Simulation summary

## gaseous GaMe2(OtBu), name: (tert-butoxo)dimethylgallium
binary-encounter-Bethe (BEB) theory on G0W0 levels//ωB97X-D3(BJ) results
remark: not checked against measurements
electron-impact ionization rate constant (Maxwellian EEDF, Te = 2 eV): 4.5e-16 m³/s
electron-impact ionization rate constant (Maxwellian EEDF, Te = 3 eV): 4e-15 m³/s
electron-impact ionization rate constant (Maxwellian EEDF, Te = 5 eV): 2.8e-14 m³/s
electron-impact ionization rate constant (Maxwellian EEDF, Te = 10 eV): 1.5e-13 m³/s

## α-aluminium oxide (No. 167), nickel incorporated on the aluminum sublattice (NiAl), charge 0, spin 1/2, about C1 symmetry, nucleus: O with 3 Al at 1.84 to 1.94 Å and 1 Ni at 1.94 Å, 1.94 Å from the atom with the most spin
HSE06 results
a_iso(¹⁷O): -35.8 MHz
anisotropic ¹⁷O hyperfine coupling constant b (A∥ = a + 2b): -7.83 MHz
N↑ − N↓ in the atom's Voronoi cell: 0.038 electrons
spin-up minus spin-down s occupation in the atom's PAW sphere: 0.004 electrons
site-projected net spin of p character (PAW sphere): 0.031 electrons

## pseudomorphic Si0.75Ge0.25 layer on the Si(001) substrate, Si atom (bonded to 1 H at 1.59 Å and 3 Si at 2.32 to 2.34 Å; bonded to the added H; 7.4 Å into the Si0.75Ge0.25 from the other interface) at interstitial H (charge +1; 8.3 Å into the Si0.75Ge0.25 from the interface) in a stack
HSE06 results
remark: one small model of the interface
IAO partial charge on Si in the ground state: 0.22 e

## dissociation of adsorbed SiH4 into adsorbed SiH3 and H on Si-precovered Mo(321) (5.4 Si atoms per nm²), simulation cell of 1.11 nm² in the surface plane
rev-vdW-DF2 results
remark: not checked against measurements; an adsorbed state may be short-lived; it may split as it lands
energy of reaction with all species adsorbed separately: -0.98 eV